| crystal | space group | method | result |
|---|---|---|---|
| orthorhombic ordered Ga0.5Al0.5P0.25Sb0.25As0.5 | #42 | PET-OMat-S (machine-learned potential) | VRH shear modulus G 37.85 GPa; Hill-averaged Young's modulus 94.22 GPa; frequency of the highest optical mode at Γ in the computed cell 394.8 cm^-1; mixing enthalpy with respect to Fmm2 Ga2Al2PAs3 and Fmm2 Ga2Al2PSb3 8.349 meV per atom; Hill-averaged Poisson ratio 0.245; Vickers hardness (empirical model) 5.715 GPa |
| cubic Fr2MnCl6 | #225 | r²SCAN+SOC | maximum atom-resolved spin moment 3.076 μ_B; maximum on-site orbital magnetic moment (absolute value) 0.001 μ_B |